First-principles data

Hf3TaSe6Te2 in No. 10 was studied in r2SCAN+D3(BJ), where its mean distance between the tantalum site and the 6 closest atoms equals 2.740 Å.

Within HSE06 hybrid DFT, TaTiMo2P4 in Pmm2 is found to have a heat of formation of -0.96 eV/atom.

rhombohedral perovskite BiAlO3 (+2.4% biaxial strain in the (11-20) plane) was studied in TM, where its strain energy per atom equals 10.35 meV per atom and its avg. in-plane stress (+ = tension) equals 6.393 GPa.

SrCr2C2 (strontium chromium carbide) in No. 139 (-0.5% biaxial strain in the (001) plane) was studied in PET-OMat-S (machine-learned potential), where its softest optical mode frequency at q = 0 (negative if unstable) equals 55.20 cm⁻¹.